When the point defect In_Y (site 1 of 2) in cubic Y2O3 (1 in 16) is calculated with LAK, the calculated largest gap near EF is 4.268 eV and the calculated highest occupied to lowest unoccupied eigenvalue gap is 4.268 eV. Experiment gives undoped Y2O3 (Ia-3) a band gap of 5.6 eV (approximate). We ran DD-r2SCANH on the point defect Al_B in Sr2BN2F in Pnma (25% Al) and found that its calculated largest gap near EF is 3.939 eV and its calculated highest occupied to lowest unoccupied eigenvalue gap is 3.939 eV. When the point defect Pb_Al (next to 2 As and 2 Sb) in Al4PAsSb2 in Amm2 (1 in 24) is calculated with MGGAC, the calculated largest gap near EF is 1.119 eV and the calculated highest occupied to lowest unoccupied eigenvalue gap is 0.000 eV. When the neutral point defect S_i in Cd6SSe2Te3 in Pmm2 (24-atom cell) is calculated with hybrid DFT (HSE06), the calculated largest gap near EF is 1.532 eV and the calculated highest occupied to lowest unoccupied eigenvalue gap is 1.532 eV. When 2H delafossite AlAgO2 is calculated with hybrid DFT (HSE06), the calculated largest gap near EF is 2.895 eV and the calculated highest occupied to lowest unoccupied eigenvalue gap is 2.895 eV. Experiment gives AlAgO2 (β, cristobalite type) a band gap of 2.83 eV. When the neutral point defect V_Ca in PdCa2H4 in I4/mmm (35-atom cell) is calculated with hybrid DFT (HSE06), the calculated largest gap near EF is 0.569 eV and the calculated highest occupied to lowest unoccupied eigenvalue gap is 0.000 eV. We ran r2SCAN+D3(BJ) on BeAl6P2As5 in C2 (middle pair) and found that its calculated largest gap near EF is 1.568 eV and its calculated highest occupied to lowest unoccupied eigenvalue gap is 0.000 eV. We ran DFT (PBEsol) on the neutral point defect V_N (site 1 of 4) in AlSc4YN6 in C2/m (36-atom cell) and found that its calculated largest gap near EF is 0.574 eV and its calculated highest occupied to lowest unoccupied eigenvalue gap is 0.000 eV. We ran hybrid DFT (HSE06) on the point defect Sr_Ca in Ni2CaP2O8 in R-3 (1 in 4) and found that its calculated largest gap near EF is 5.636 eV, its calculated highest occupied to lowest unoccupied eigenvalue gap is 5.636 eV, its total spin magnetic moment of the cell is 0.000 Bohr magnetons and its largest local spin magnetic moment μ_spin is 1.757 Bohr magnetons. When the neutral point defect V_Ga (next to 3 N and 1 P) in Al3Ga2N2P3 in P1 (30-atom cell) is calculated with r2SCAN-L (remark: doubtful: the moment doesn't fit the electron count, so bands are partly filled on this k-mesh), the calculated largest gap near EF is 0.742 eV and the calculated highest occupied to lowest unoccupied eigenvalue gap is 0.000 eV. When the point defect Cd_Na (site 1 of 2) in IrLiNa2Cl6 in R3 (1 in 8) is calculated with DFT (LDA), the calculated largest gap near EF is 1.381 eV and the calculated highest occupied to lowest unoccupied eigenvalue gap is 0.124 eV. When Cd4MnSe4Te in I-4 is calculated with revM06, the calculated largest gap near EF is 3.116 eV, the calculated highest occupied to lowest unoccupied eigenvalue gap is 3.116 eV and the largest local spin magnetic moment μ_spin is 4.564 Bohr magnetons.